formula & space group & case & functional & remark & result \\
\hline
scheelite-type YVO4 & - & vanadium self-interstitial & r²SCAN with HSE06 band edges & - & 300 K emission peak width (FWHM) for capture of a VBM hole by the +2 charge state 0.57 eV \\
ZrOTe & P4/nmm & Nb on Zr's site, in the growth that favours it most & r²SCAN+rVV10 with HSE06 band edges & - & formation energy for EF in the middle of the band gap 1.04 eV \\
monoclinic Sr3Ir2C & C2/c, monoclinic & - & DFT (r2SCAN) & - & Vzz(Ir) -38.7 ×10²¹ V/m²; asymmetry parameter of the electric field gradient at Ir 0.36; absolute value of eQV_zz/h at the iridium nucleus 763 MHz; highest-frequency Ir NQR line 390 MHz \\
CdIn4P4S & R3m & - & HSE06+SOC & - & intrinsic Seebeck coefficient along the a axis at 600 K -679 μV K⁻¹; Seebeck coefficient Sc of the undoped material at 600 K -1132 μV K⁻¹ \\
P42/mnm SnO2(100) on P3221 SiO2(10-10) & - & - & r²SCAN+rVV10 with HSE06 band edges & - & band offset VBM(SnO2) − VBM(SiO2) 0.46 eV; band offset CBM(SnO2) − CBM(SiO2) -4.55 eV \\
AgTaO3 & R3c & at 300 K & DFT (r2SCAN) & - & cutoff frequency for 50% of the phonon heat transport 112 cm-1; cutoff frequency for 90% of the phonon heat transport 327 cm-1 \\
monoclinic Th3SnN3 & C2/m, monoclinic & - & DFT (r2SCAN) & - & calculated energy gap 0.0 eV \\
chalcopyrite AgAlSe2 & I-42d & Mn on Al's site & r²SCAN with HSE06 band edges & further charges may be stable & charge-state transition level (0/-1) referenced to the VBM 0.83 eV; charge-state transition level (0/-1) under the CBM 1.48 eV \\
tetragonal BaAuGa2Ge & I4mm, tetragonal & - & DFT (r2SCAN) & - & Vzz(Au) -5.48 ×10²¹ V/m²; asymmetry parameter of the electric field gradient at Au 0.00 \\
LaY4 & I4/m & - & DFT (r2SCAN) & - & Vzz(La) 1.52 ×10²¹ V/m²; asymmetry parameter of the electric field gradient at La 0.96; absolute value of eQV_zz/h at the lanthanum nucleus 7.59 MHz; highest-frequency La NQR line 1.47 MHz; Vzz(Y) -2.78 ×10²¹ V/m²; asymmetry parameter of the electric field gradient at Y 0.75 \\
rhombohedral CmAuAl4Ge2 & R-3m, rhombohedral & 197Au Mössbauer spectroscopy & DFT (r2SCAN) & - & nuclear quadrupole splitting of Au 0.70 mm/s; Vzz(Au) 6.59 ×10²¹ V/m²; asymmetry parameter of the electric field gradient at Au 0.00 \\
BaCaAu2Ga2 & P-3m1 & - & DFT (r2SCAN) & - & Vzz(Au) 24.7 ×10²¹ V/m²; asymmetry parameter of the electric field gradient at Au 0.00; absolute value of eQV_zz/h at the gold nucleus 327 MHz; highest-frequency Au NQR line 163 MHz \\